Task: estimate the LDA result for Al substituting for Si in Sc3SiC (space group Pm-3m) (1 in 7) (remark: doubtful: it includes the strain energy of another functional's geometry).
Answer: energy of substitution 0.45 eV

Q: What does vdW-DF3-opt2 give for Ir substituting for Ti in L12 TiPt3 (space group Pm-3m) (1 in 8) (remark: doubtful: it includes the strain energy of another functional's geometry)?
A: The energy of substitution is 4.16 eV.